First-principles data

crystal; space group; theory; remark; net spin moment [μB/atom]
GePN3; Cc, no. 9; r²SCAN; -; 0.00
PbCuF6; P-1; r²SCAN; -; 0.12
Cs2PdAs2; Cmcm; r²SCAN+rVV10; -; 0.00
InHgY; P6_3mc, no. 186; r²SCAN; -; 0.00
CuGaSeS; I212121; r²SCAN; -; 0.00
GaFe7; I4/mmm, no. 139; r²SCAN; -; 2.22
ZnFe3B2; C2/m, no. 12; r²SCAN; the magnetic order is undecided; 0.00
InNa3Cl6; P-31c, no. 163; r²SCAN+rVV10; -; 0.00
CaSrLiGe3; Fmmm, no. 69; r²SCAN; -; 0.00
Al3TcZr2; P6_3/mmc, no. 194; r²SCAN; -; 0.00
trirutile Fe2TeO6; -; r²SCAN+U; -; 0.00
MgO; Fm-3m, no. 225; SCAN; -; 0.00
Al(SeH)Se; Pca21; r²SCAN; -; 0.00
rock-salt MgS; -; r²SCAN; -; 0.00
MnAgAs2O7; P1, no. 1; HSE; -; 0.00
Ca3Pd3Ga8; Immm; r²SCAN; -; 0.00